Simulation summary

low-density a-InGaZnO₄ (ρ = 5.24 g/cm³), Zn atom (bonded to 4 O at 1.88 to 2.05 Å), defect-free, quenched sample 2 / r²SCAN (remark: such values missed their lab check; a learned potential made the glass) / quadrupole coupling C_Q of ⁶⁷Zn: -26.8 MHz / field-gradient asymmetry η: 0.18